Simulation summary

1. Al2 Cu5 V1 (space group Pmmm), neutral Cu$_\text{V}$, 32-site supercell: HSE (remark: doubtful) total spin moment m$_s$ of the cell 2.136 μ_B
2. Cd1 Ga2 O6 Si1 (space group P$\bar{3}$m1), neutral V$_\text{Cd}$, 40-site supercell: r2SCAN+rVV10 total spin moment m$_s$ of the cell 2 μ_B, maximum site-projected spin moment 0.253 μ_B
3. Ag1 As1 Cs2 (space group Cmcm), neutral V$_\text{Ag}$, 32-site supercell: GGA-PBEsol (remark: doubtful: the moment doesn't fit the electron count, so bands are partly filled on this k-mesh) total spin moment m$_s$ of the cell 0.671 μ_B, maximum site-projected spin moment 0.123 μ_B
4. Hf2ZrSnSe8 (space group P3m1), Br substituting for Se (site 3 of 8), 1 in 24: SCAN (remark: doubtful) total spin moment m$_s$ of the cell 0.489 μ_B, maximum site-projected spin moment 0.098 μ_B
5. Ba1 O6 Rh1 Sb1 (space group P312), Os$_\text{Rh}$, 1-in-6 replacement: GGA-PBEsol total spin moment m$_s$ of the cell 9 μ_B, maximum site-projected spin moment 0.880 μ_B
6. Cu2ZnSnO4 (space group Pmm2), Mg substituting for Cu (site 1 of 2), 1 in 8: HSE06+D3(BJ) total spin moment m$_s$ of the cell 3 μ_B, maximum site-projected spin moment 0.724 μ_B
7. Ba1 Cr1 F8 Sr2 (space group P$\bar{1}$), neutral Ba$_\text{Sr}$, 36-site supercell: PBEsol+U total spin moment m$_s$ of the cell 12 μ_B, maximum site-projected spin moment 3.815 μ_B
8. F4 H5 In1 N1 O1 (space group P$\bar{1}$), neutral V$_\text{H}$ (site 3 of 5), 24-site supercell: r²SCAN total spin moment m$_s$ of the cell 1 μ_B
9. beta-V$_2$O$_5$ (space group P2$_1$/m), Ge$_\text{O}$ (site 5 of 5), 1-in-20 replacement: r2SCAN+D3(BJ) total spin moment m$_s$ of the cell 4 μ_B
10. BaHfN2 (space group P4/nmm), Ta substituting for Hf, 1 in 8: DFT-LDA (remark: doubtful) total spin moment m$_s$ of the cell 0.322 μ_B, maximum site-projected spin moment 0.057 μ_B
11. Ba1 Cl2 O8 (space group Fddd), N$_\text{O}$ (2-fold site), 1-in-32 replacement: GGA-PBEsol total spin moment m$_s$ of the cell 1 μ_B, maximum site-projected spin moment 0.424 μ_B
12. LiInP2O7 (space group P21), Mg substituting for Li, 1 in 6: r²SCAN (remark: doubtful: the cell isn't fully relaxed) total spin moment m$_s$ of the cell 1 μ_B, maximum site-projected spin moment 0.291 μ_B
13. Li2 Mg1 O4 Ru1 (space group P2/m), neutral V$_\text{Ru}$, 32-site supercell: r²SCAN total spin moment m$_s$ of the cell 8 μ_B, maximum site-projected spin moment 1.762 μ_B
14. Ag2 Au1 F6 Ga1 (space group C2/m), neutral Cu$_\text{i}$, 30-site supercell: PBEsol+U total spin moment m$_s$ of the cell 1 μ_B, maximum site-projected spin moment 0.438 μ_B
15. Cl1 K1 O2 (space group Cmcm), P$_\text{O}$, 6.25% P substitution: r2SCAN+D3(BJ) total spin moment m$_s$ of the cell 1 μ_B, maximum site-projected spin moment 0.303 μ_B
16. Ca3 Mn2 O7 (space group Cmc2$_1$), Cr$_\text{Mn}$, 1-in-8 replacement: r2SCAN+rVV10 (remark: not the ground state) total spin moment m$_s$ of the cell 23 μ_B, maximum site-projected spin moment 2.582 μ_B
17. 2H-TaS$_2$, Gd$_\text{Ta}$, 12.5% Gd substitution: HSE06+D3(BJ) total spin moment m$_s$ of the cell 9 μ_B, maximum site-projected spin moment 6.871 μ_B
18. M-YTaO$_4$ (space group C2/c), Ca$_\text{Ta}$, 1-in-4 replacement: mBJ total spin moment m$_s$ of the cell 1 μ_B, maximum site-projected spin moment 0.740 μ_B
19. Ba2 La1 O6 Ru1 (space group P$\bar{1}$), neutral La$_\text{Ba}$, 30-site supercell: r2SCAN+rVV10 (remark: not the ground state) total spin moment m$_s$ of the cell 8 μ_B, maximum site-projected spin moment 1.664 μ_B
20. Mg3Nb6O11 (space group P-3m1), Mo substituting for Nb, 1 in 12: GGA-PBEsol (remark: doubtful) total spin moment m$_s$ of the cell 0.125 μ_B, maximum site-projected spin moment 0.069 μ_B
21. Br1 Cl1 Li2 (space group P$\bar{4}$m2), Te$_\text{Br}$, 1-in-8 replacement: GGA-PBEsol total spin moment m$_s$ of the cell 1 μ_B, maximum site-projected spin moment 0.334 μ_B
22. calcium titanate-type MgAl$_2$O$_4$, Zr$_\text{Mg}$, 1-in-6 replacement: GGA-PBEsol (remark: doubtful) total spin moment m$_s$ of the cell 0.292 μ_B, maximum site-projected spin moment 0.124 μ_B
23. As1 Ga3 In2 Sb4 (space group Cm), neutral Sb$_\text{Ga}$ (site 2 of 3), 30-site supercell: r²SCAN (remark: doubtful) total spin moment m$_s$ of the cell 0.444 μ_B, maximum site-projected spin moment 0.051 μ_B
24. Rh3 V1 (space group Pm$\bar{3}$m), Cr$_\text{V}$, 1-in-8 replacement: GGA-PBEsol (remark: doubtful) total spin moment m$_s$ of the cell 0.956 μ_B
25. C1 Ge7 (space group Imm2), Mn$_\text{Ge}$ (site 5 of 7), 1-in-28 replacement: GGA-PBEsol total spin moment m$_s$ of the cell 2.964 μ_B, maximum site-projected spin moment 2.797 μ_B
26. I6 Mn2 Pb1 (space group C2/m), neutral V$_\text{I}$ (next to 1 Mn and 2 Pb), 36-site supercell: rVV10 total spin moment m$_s$ of the cell 39 μ_B, maximum site-projected spin moment 4.529 μ_B
27. kesterite-type Cu$_2$ZnSnS$_4$, Ir$_\text{Sn}$, 1-in-4 replacement: PBEsol+SOC (remark: doubtful: the run may have ended in a false, metastable or unconverged electronic or spin state) total spin moment m$_s$ of the cell 0.293 μ_B, maximum site-projected spin moment 0.102 μ_B, largest single-atom μ$_{orb}$ (magnitude) 0.001 μ_B
28. stannite copper zinc germanium sulfide, substitutional vanadium impurity at the Zn site, 1/4 substitution: GGA-PBEsol (remark: doubtful: the moment doesn't fit the electron count, so bands are partly filled on this k-mesh) total spin moment m$_s$ of the cell 0.852 μ_B, maximum site-projected spin moment 0.834 μ_B
29. hcp Fe (space group P63/mmc), Cr substituting for Fe, 1 in 36: r²SCAN (remark: doubtful: the cells may be in different spin or electronic states, so their differences needn't come from the stated change) total spin moment m$_s$ of the cell 85.5 μ_B
30. anhydrous phase B-type Mg$_{14}$Ge$_5$O$_{24}$, neutral V$_\text{Mg}$ (site 6 of 6), 86-site supercell: DFT-LDA total spin moment m$_s$ of the cell 2 μ_B, maximum site-projected spin moment 0.361 μ_B
31. Mg1 S5 Se1 Zn5 (space group Cm), neutral V$_\text{Zn}$ (site 1 of 5), 36-site supercell: DFT-LDA (remark: doubtful: the moment doesn't fit the electron count, so bands are partly filled on this k-mesh) total spin moment m$_s$ of the cell 0.840 μ_B, maximum site-projected spin moment 0.177 μ_B
32. CsLiSeO4 (space group F-43m), neutral Se vacancy, 56-atom cell: r²SCAN (remark: doubtful: the cell's symmetry or starting geometry may have kept it from a lower structure) total spin moment m$_s$ of the cell 6 μ_B, maximum site-projected spin moment 1.417 μ_B